We ran DFT (r2SCAN) on Sr2AgAl (100) (P21/m) (slab thickness = 11.9 Å) and found that its mean nearest-neighbor separation is 2.928 Å, its slab thickness between the outermost nuclei is 9.438 Å and its separation of the closest pair of atoms is 2.633 Å.